Simulation summary

With evGW0@r²SCAN, we obtain for Y2Ge2O7 (space group C2/m) (+2% biaxial strain in the (001) plane, other dimensions held) a computed smallest valence-to-conduction band gap at the same k-point of 6.569 eV.
With PBE0, we obtain for Rb2AuAgTe2 (space group C2/m) a computed smallest valence-to-conduction band gap at the same k-point of 3.013 eV.
Calculations on CaInI₃ (space group Cmcm, No. 63) with GW (G₀W₀@r²SCAN) yield a computed smallest valence-to-conduction band gap at the same k-point of 4.706 eV.
With optB88-vdW, we obtain for SrPtO₃ (space group Cmcm, No. 63) a computed smallest valence-to-conduction band gap at the same k-point of 0.892 eV.